DFT results

Sc2Ru3Cu3C2 in P-4m2 was studied in PET-MAD-S 1.6 (machine-learned potential), where its formation energy equals -0.09 eV per atom.

ordered SnS1.75Se0.25 in R3m was studied in PBE, where its formation energy equals -0.37 eV per atom.

FePtNi3 in I4mm was studied in MS2 (remark: doubtful: it includes the strain energy of another functional's geometry), where its formation energy equals -0.02 eV per atom.

YSn2Pb in P4/mmm was studied in PBEsol (remark: doubtful: it includes the strain energy of another functional's geometry), where its formation energy equals -0.45 eV per atom.

Sr2MgPb2O7 in P-421m was studied in LAK (remark: doubtful: it includes the strain energy of another functional's geometry), where its formation energy equals -1.99 eV per atom.

Au3Na5O4 in I4/mmm was studied in PBE, where its formation energy equals -0.87 eV per atom.

Within PET-OMat-S (machine-learned potential), Sc4Se3S in Pm-3m is found to have a formation energy of -1.64 eV per atom.

Within PBEsol, HfZrSi2Se8 in I-4m2 is found to have a formation energy of -0.75 eV per atom.

Within LDA, NbP in P6_3/mmc (started as NiAs type) is found to have a formation energy of -1.03 eV per atom.

ZrTi2SnO8 in Imm2 was studied in PBE, where its formation energy equals -2.75 eV per atom.

Within SevenNet-l3i5 (machine-learned potential), ordered GaAs0.5Sb0.5 in P3m1 is found to have a formation energy of -0.20 eV per atom.

Within PET-OMat-S (machine-learned potential), CuBS2 in R3m is found to have a formation energy of -0.12 eV per atom.